Computed values

According to DFT (r2SCAN), the (110) facet of TiMo2 intermetallic in I4/mmm (11.0-Å-thick slab) has an electron work function of 4.54 eV. At the TM level, the (001) surface of LaAu4 in I4/mmm (4.8 Å film) (remark: doubtful) shows an electron work function of 4.02 eV. At the DFT (r2SCAN) level, the (10-10) surface of MgScNi in P-62m (12.1 Å film) shows an electron work function of 3.40 eV. At the vdW-DF level, the (11-20) surface of Sr2P in R-3m (6.7 Å film) shows an electron work function of 1.76 eV. According to vdW-DF3-opt1, the (010) facet of La5YAs6 (lanthanum yttrium arsenide) in C2/m (19.3-Å-thick slab) has an electron work function of 3.48 eV. At the DFT (LDA) level, the (110) facet of Ag2Cu7 intermetallic in Immm (8.4-Å-thick slab) shows an electron work function of 5.04 eV. At the HISS level, the (10-10) facet of Zr2Ni4ZnAl intermetallic in P-3m1 (7.0-Å-thick slab) shows an electron work function of 3.74 eV. At the hybrid DFT (HSE06) level, the (11-20) facet of Hf2ZnN (hafnium zinc nitride) in R-3m (9.6-Å-thick slab) shows an electron work function of 3.35 eV. At the TM level, the (10-10) facet of ZrNb2CN2 in P-3m1 (8.2-Å-thick slab) shows an electron work function of 4.08 eV. At the DFT (r2SCAN) level, the (110) facet of Y5Au4Al intermetallic in P4/mmm (5.0-Å-thick slab) shows an electron work function of 3.36 eV. At the r²SCAN+rVV10 level, the (100) facet of Ni3Si (nickel silicide) in I4/mmm (5.2-Å-thick slab) shows an electron work function of 4.92 eV. At the hybrid DFT (HSE06) level, the (101) surface of Rh3BSn in P4/mbm (10.2 Å film) shows an electron work function of 4.37 eV. At the DFT (r2SCAN) level, the (001) facet of MnSi2 (manganese silicide) in I4/mmm (7.3-Å-thick slab) (remark: doubtful) shows an electron work function of 4.58 eV. According to DFT (PBEsol), the (10-11) facet of Cr2InCl6 (chromium indium chloride) in P-31m (12.7-Å-thick slab) has an electron work function of 4.75 eV. According to r²SCAN+D3(BJ)+SOC, the (010) facet of AuAg4In intermetallic in Cmmm (12.5-Å-thick slab) (remark: doubtful) has an electron work function of 4.21 eV. According to r²SCAN+SOC, the (110) surface of LaYAgZn in F-43m (7.7 Å film) has an electron work function of 3.14 eV. At the DFT (PBEsol) level, a (100)-oriented film of Rh2InSn intermetallic (roughly 9 Å in thickness, corresponding to a {110} face of the cubic parent) shows an electron work function of 4.66 eV. At the vdW-DF2 level, a (10-10)-oriented film of Y4PdZn2Al intermetallic (roughly 7 Å in thickness, corresponding to a {211} face of the cubic parent) shows an electron work function of 2.80 eV. According to optPBE-vdW, the (11-20) facet of BaPdP (barium palladium phosphide) in P-6m2 (10.4-Å-thick slab) has an electron work function of 3.33 eV. At the vdW-DF3-opt2 level, the (110) surface of TaNi5 in C2/m (12.8 Å film) shows an electron work function of 5.09 eV. At the BEEF-vdW level, the (001) surface of MnCoPt2Ni2 in P2/m (12.7 Å film) shows an electron work function of 5.14 eV. At the r²SCAN+SOC level, the (11-20) facet of LuPtP (lutetium platinum phosphide) in P-6m2 (6.1-Å-thick slab) shows an electron work function of 4.25 eV. According to DFT (r2SCAN), the (100) facet of CaPdAlSi2 (calcium palladium aluminum silicide) in I-4m2 (8.1-Å-thick slab) has an electron work function of 4.03 eV. According to hybrid DFT (HSE06), a (110)-oriented film of La3Ag2Zn intermetallic (≈11-Å-thick layer, film plane {110} in the underlying cubic frame, outermost La exchanged for Y) has an electron work function of 3.27 eV.